Computed values

[PBEsol at r2SCAN's lattice] corundum (Al2O3), C_Al defect, C3 geometry, q = -1 (remark: further local modes may be missing): mean separation of the defect's carbon atom from 3 neighbouring oxygen atoms = 1.494 Å